DFT results

IrNi2Au in Pmmm, (110) surface, 6.5 Å film
functional: MACE-MPA-0 (machine-learned potential)
surface energy σ: 1.49 J m⁻²

Ag4WO4 in I4/mmm, (001) surface, 4.8 Å film
functional: revTPSS
remark: doubtful: it includes the strain energy of another functional's geometry
surface energy σ: 0.29 J m⁻²

α-quartz-type BeF2(0001), film thickness 7.0 Å
functional: PW91
remark: doubtful: it includes the strain energy of another functional's geometry
surface energy σ: 0.83 J m⁻²

orthorhombic TiSnO4(010) in Cmmm, no. 65, film thickness 13.4 Å
functional: DFT (LDA)
surface energy σ: 0.95 J m⁻²

Y2GaInN4 in R-3m, (11-20) surface, 6.7 Å film
functional: PET-OMat-S (machine-learned potential)
surface energy σ: 1.34 J m⁻²

hexagonal MnCoGe in P63/mmc, (11-20) surface, 8.2 Å film
functional: SevenNet-0 (machine-learned potential)
surface energy σ: 1.48 J m⁻²

B2 CoAl in Pm-3m, (110) surface, 4.0 Å film
functional: SevenNet-0 (machine-learned potential)
surface energy σ: 2.23 J m⁻²

CoAg in P-6m2, (11-20) surface, 9.2 Å film
functional: optB88-vdW
remark: doubtful: it includes the strain energy of another functional's geometry
surface energy σ: 1.21 J m⁻²

HfNb3Ti2C6 in C2/m, (100) surface, 6.6 Å film
functional: DFT-PBEsol
surface energy σ: 1.82 J m⁻²

trigonal ordered In0.5Ga0.5P(11-20) in P3m1, no. 156, film thickness 8.1 Å
functional: DFT-PBE
surface energy σ: 0.51 J m⁻²

tetragonal YNbPd(110) in I4mm, no. 107, film thickness 11.4 Å
functional: DFT (LDA)
remark: doubtful: it includes the strain energy of another functional's geometry
surface energy σ: 1.55 J m⁻²

rhombohedral Al5N2P2As(11-20) in R3m, no. 160, film thickness 3.6 Å
functional: RPBE
remark: doubtful: it includes the strain energy of another functional's geometry
surface energy σ: 0.21 J m⁻²